Computed values

With PET-OMat-S (machine-learned potential), we obtain for GaBP2 (space group P3m1, #156) (-1.6% biaxial strain in the (0001) plane) an energy relative to the unstrained cell of 5.926 meV/atom and a mean in-plane stress, positive in tension of -3.768 GPa.

With DFT (PBEsol), we obtain for VFeSi2 (space group P21, #4) a formation energy of -0.53 eV per atom.

Calculations on Cd3PSb (space group Cmme, #67) with DFT (PBE) yield a density of states within about 0.4 eV of the Fermi level of 0.298 states/eV per atom.

With DFT-LDA, we obtain for a two-dimensional structure of CdSnSe2 (on the lattice of SnHgSe2) (remark: doubtful) an electron affinity of 4.10 eV.

With DFT (PBE), we obtain for rock-salt HfC (space group Fm-3m, #225) (+1.12% shear strain between [001] and [110]) a density of states within about 0.2 eV of the Fermi level of 0.141 states/eV per atom.

Calculations on AuBr (space group P42/ncm, #138) (+2% uniaxial strain along [100]) with GW (G0W0 from PBEsol) yield a calculated smallest direct gap of 2.523 eV.

Calculations on TiZrSr2O6 (space group Pmm2, #25) with DFT (PBEsol) yield a lattice constant a of 4.008 Å, a lattice constant b of 7.945 Å, a lattice constant c of 4.122 Å, a density of 5.191 g/cm³ and a mean distance to the nearest neighbour of 2.073 Å.

Calculations on a two-dimensional structure of ZrHf2S6 (+1% biaxial strain in its plane) with DFT (PBEsol) yield an electron affinity of 5.21 eV.